Crystal	Symmetry	Method	CIELAB lightness L*	Colour parameter a*	Colour coordinate b*	Chroma C*
Ca6Ag5 intermetallic	Immm, No. 71	DFT (r2SCAN)	85	-1	6	6
Sc5Se5S2	C2/m, No. 12	DFT (r2SCAN)	61	-1	-11	11
Y6C4Te	Cmcm, No. 63	DFT (r2SCAN)	65	3	3	4
zinc hafnium nitride ZnHf3N2	P6_3/mmc, No. 194	DFT (r2SCAN)	78	1	-1	1
Mg2Ga5 intermetallic	C2/m, No. 12	DFT (r2SCAN)	95	0.00	-1	1
yttrium aluminum carbide Y6Al2C	Fm-3m, No. 225	DFT (r2SCAN)	74	5	-1	5
yttrium iridium indium carbide Y2IrInC	P4/mmm, No. 123	DFT (r2SCAN)	75	4	-1	4
MgRh2Zn2 intermetallic	P4/mbm, No. 127	DFT (r2SCAN)	80	-1	5	5
ZrTiIn2 intermetallic	P4/mmm, No. 123	DFT (r2SCAN)	74	1	3	3
Ca2Au3ZnGa4 intermetallic	P-4m2, No. 115	DFT (r2SCAN)	85	-5	6	8
La2AgSn2	P4/mbm	DFT (r2SCAN)	74	1	2	3
BaAu6Al intermetallic	R-3m, No. 166	DFT (r2SCAN)	83	-1	6	6
MgPd2Sn intermetallic	Fm-3m, No. 225	DFT (r2SCAN)	65	43	5	43
Ti2AlC	R-3m	DFT (r2SCAN)	77	0.00	1	1
Y3ScZn4 intermetallic	R-3m, No. 166	DFT (r2SCAN)	75	2	2	2
VCo2Ir intermetallic	P4/mmm, No. 123	DFT (r2SCAN)	86	-1	1	1